Calculations on the reaction NH2* → NH* + H* on Mo(110) precovered with 12.5 NH per nm² (1.12 nm² cell) with rev-vdW-DF2 (remark: this method missed its lab check on clean surfaces' barriers; the layer rearranges into a higher form than its reference, and a lower one may exist; the barrier may be too high, as the path starts above the reactants' lowest state) yield a reverse barrier height, Eb,rev, from products at infinite separation on the surface of 1.39 eV.